Simulation summary

Na3Pr2YO6 (Fddd) was studied in PBEsol with ACBN0's U's (remark: 4f levels left out), where its mean U of the most electronegative anion's p shell by ACBN0 equals 8.3 eV.

CsRbSiTe3 (P2/m) was studied in r2SCAN+rVV10, where its volume equals 42 Å³ per atom.